Computed values

Within HSE06, BaSr2MnCl8 in P2/m is found to have a calculated energy band gap of 5.3 eV.
orthorhombic Ag3MoCl8 in C222, orthorhombic was studied in r²SCAN+U+rVV10, where its enthalpy of formation equals -0.8 eV/atom.
Within r2SCAN, Pb4RhSb3O13 in R3m is found to have an enthalpy of formation of -1.4 eV/atom.
PuO(CO3) in P63/mmc was studied in r²SCAN+U, where its energy above the hull (EAH) equals 36 meV/atom and its calculated density equals 5.93 g/cm^3.
rhombohedral SrIrInGa in R3m, rhombohedral was studied in r2SCAN, where its absolute value of the nuclear quadrupole coupling constant of indium equals 109 MHz, its max. NQR freq. (In) equals 18.2 MHz, its main component V_zz of the EFG tensor at Ga equals 15.2 ×10²¹ V/m², its EFG asymmetry parameter η at the Ga site equals 0.00, its absolute value of the nuclear quadrupole coupling constant of gallium equals 63.0 MHz and its max. NQR freq. (Ga) equals 31.5 MHz.
rhombohedral GdYO2 in R-3m, rhombohedral was studied in r2SCAN, where its ε_2 at 3 eV excluding the intraband (Drude) term equals 2.8 and its ε_2 at 5 eV excluding the intraband (Drude) term equals 2.2.
cubic Tl2CuAsCl6 in Fm-3m, cubic was studied in r2SCAN, where its enthalpy of formation equals -0.9 eV/atom.
TaNb2 in I4/mmm was studied in r2SCAN, where its elastic shear modulus equals 40.7 GPa, its tensile modulus equals 114 GPa, its Poisson's ratio equals 0.40, its calculated density equals 11.3 g/cm^3, its hydrostatic bulk modulus equals 185 GPa and its universal anisotropy equals 0.64.